[r2SCAN+rVV10] Mo3ReS8 (P-6m2): near-Fermi-level density of states (DOS, window half-width ≈ 0.4 eV) = 0.244 states/eV per atom
[LDA] ordered Sn0.5Ge0.5Te2 (Cmc2_1), (010)-plane biaxial strain: +1.5%: near-Fermi-level density of states (DOS, window half-width ≈ 0.4 eV) = 0.430 states/eV per atom
[PBEsol] ordered Ta0.5Nb0.5C (Cm), uniaxially strained by +0.5% along [001]: near-Fermi-level density of states (DOS, window half-width ≈ 0.4 eV) = 0.336 states/eV per atom, ΔE vs. the undeformed cell = 0.410 meV atom⁻¹, axial stress under uniaxial loading (tensile positive) = 2.404 GPa
[r2SCAN] MgCo6P4 (P-6m2), +2% uniaxial strain along [0001]: near-Fermi-level density of states (DOS, window half-width ≈ 0.4 eV) = 0.548 states/eV per atom, ΔE vs. the undeformed cell = 3.141 meV atom⁻¹, axial stress under uniaxial loading (tensile positive) = 4.631 GPa
[PBE] Mo4ZrRuN6 (P3m1), uniaxially strained by -1% along [1-100]: near-Fermi-level density of states (DOS, window half-width ≈ 0.4 eV) = 0.548 states/eV per atom, ΔE vs. the undeformed cell = 1.185 meV atom⁻¹, axial stress under uniaxial loading (tensile positive) = -3.513 GPa
[PBEsol] Pb9Si7 (Cm): near-Fermi-level density of states (DOS, window half-width ≈ 0.4 eV) = 0.226 states/eV per atom
[r2SCAN] Ir7PtGe7Si (Cm), lattice parameters set to PtNi7Ge7Si values: near-Fermi-level density of states (DOS, window half-width ≈ 0.4 eV) = 0.361 states/eV per atom
[rSCAN] Pb3P2As4Cl4 (P3m1): near-Fermi-level density of states (DOS, window half-width ≈ 0.4 eV) = 0.170 states/eV per atom
[WC] MoReO6 (P6/mmm): near-Fermi-level density of states (DOS, window half-width ≈ 0.4 eV) = 0.236 states/eV per atom
[r2SCAN] Sn3V2S8Se2 (P3m1): near-Fermi-level density of states (DOS, window half-width ≈ 0.4 eV) = 0.406 states/eV per atom, spin polarization near the Fermi level = 76.47 %, highest spin magnetic moment among all atomic sites = 1.416 μ_B
[PBEsol] Si2CGe (Cm), uniaxially strained by -2.4% along [100]: near-Fermi-level density of states (DOS, window half-width ≈ 0.4 eV) = 0.149 states/eV per atom, ΔE vs. the undeformed cell = 5.638 meV atom⁻¹, axial stress under uniaxial loading (tensile positive) = -4.955 GPa
[PBE] Ni2Co3Si10 (R-3m), (11-20)-plane biaxial strain: -0.8%: near-Fermi-level density of states (DOS, window half-width ≈ 0.4 eV) = 0.243 states/eV per atom, ΔE vs. the undeformed cell = 1.647 meV atom⁻¹, direction-averaged in-plane stress σ_ip (positive for tension) = -2.545 GPa
[LAK] NiCoGeSi (Pm), (001)-plane biaxial strain: -1%: near-Fermi-level density of states (DOS, window half-width ≈ 0.4 eV) = 0.287 states/eV per atom
[PBE] Co4MgS6 (R-3): near-Fermi-level density of states (DOS, window half-width ≈ 0.4 eV) = 0.540 states/eV per atom
[PBE+D3(BJ)] Zn2CuO3 (P6_3mc) (remark: doubtful): near-Fermi-level density of states (DOS, window half-width ≈ 0.4 eV) = 0.490 states/eV per atom
[PBE] Ta5Ti3C4 (P3m1), uniaxially strained by -1.5% along [0001] (remark: doubtful: the average over energy may be far from the value at the Fermi level itself, and can even change the other way): near-Fermi-level density of states (DOS, window half-width ≈ 0.4 eV) = 0.616 states/eV per atom
[PBE] ordered Sn1.5Si3.5C (P3m1), external pressure of 2 GPa: near-Fermi-level density of states (DOS, window half-width ≈ 0.4 eV) = 0.197 states/eV per atom
[PBE] AlCo (R-3m), collinear AFM, moments changing sign from one (0001) plane to the next: near-Fermi-level density of states (DOS, window half-width ≈ 0.4 eV) = 0.872 states/eV per atom, highest spin magnetic moment among all atomic sites = 0.788 μ_B, energy relative to the ferromagnetically initialized state = -8.27 meV per Co atom
[r2SCAN] Na9Ga4 (Cmcm), +3% biaxial strain in the (001) plane (remark: doubtful): near-Fermi-level density of states (DOS, window half-width ≈ 0.4 eV) = 0.358 states/eV per atom
[r2SCAN] Pb3La5 (P6_3/mcm): near-Fermi-level density of states (DOS, window half-width ≈ 0.4 eV) = 0.879 states/eV per atom
[LDA] SbB2P3 (Cmcm): near-Fermi-level density of states (DOS, window half-width ≈ 0.4 eV) = 0.315 states/eV per atom
[PBEsol] HfTiCu2Ge2 (I4mm): near-Fermi-level density of states (DOS, window half-width ≈ 0.4 eV) = 0.373 states/eV per atom
[PBE] Ni2Pt2Co2FeMn (P4/mmm), (001)-plane biaxial strain: +1.2%: near-Fermi-level density of states (DOS, window half-width ≈ 0.4 eV) = 0.973 states/eV per atom, spin polarization near the Fermi level = -25.41 %, highest spin magnetic moment among all atomic sites = 3.265 μ_B, ΔE vs. the undeformed cell = 2.245 meV atom⁻¹, direction-averaged in-plane stress σ_ip (positive for tension) = 2.406 GPa
[PBEsol] ZnAgMn2 (P4/mmm): near-Fermi-level density of states (DOS, window half-width ≈ 0.4 eV) = 0.689 states/eV per atom, highest spin magnetic moment among all atomic sites = 3.389 μ_B
[revPBE] Al8Cu2PtRu (C2): near-Fermi-level density of states (DOS, window half-width ≈ 0.4 eV) = 0.458 states/eV per atom
[r2SCAN] Mo3Nb2HfN6 (P3m1): near-Fermi-level density of states (DOS, window half-width ≈ 0.4 eV) = 0.382 states/eV per atom
[PBEsol] ordered Hf0.25Zr0.25Ti0.5Se2 (Pmm2) (remark: doubtful): near-Fermi-level density of states (DOS, window half-width ≈ 0.4 eV) = 0.579 states/eV per atom, spin polarization near the Fermi level = 37.21 %
[PBE] ordered Mg0.5Hg0.25Zn0.25O (I4mm): near-Fermi-level density of states (DOS, window half-width ≈ 0.4 eV) = 0.066 states/eV per atom, relative energy taking the P4mm atomic ordering with 29% unlike-species pairs as zero = -2.516 meV atom⁻¹
[r2SCAN] Sn3Ag12Sb (Pmm2), uniaxially strained by -1.5% along [100] (remark: doubtful): near-Fermi-level density of states (DOS, window half-width ≈ 0.4 eV) = 0.241 states/eV per atom
[PBE] WTaN2 (Pmm2), (001)-plane biaxial strain: -0.75%: near-Fermi-level density of states (DOS, window half-width ≈ 0.4 eV) = 0.398 states/eV per atom, ΔE vs. the undeformed cell = 3.005 meV atom⁻¹, direction-averaged in-plane stress σ_ip (positive for tension) = -6.000 GPa
[PBEsol] Mo3Ta2HfC6 (Pm), +5.4% shear deformation between [001] and [010]: near-Fermi-level density of states (DOS, window half-width ≈ 0.4 eV) = 0.380 states/eV per atom, ΔE vs. the undeformed cell = 19.48 meV atom⁻¹, shear stress = 11.01 GPa
[PBE] Nb8C5N (Cmmm), (010)-plane biaxial strain: -1.5%, cell clamped out of plane: near-Fermi-level density of states (DOS, window half-width ≈ 0.4 eV) = 0.410 states/eV per atom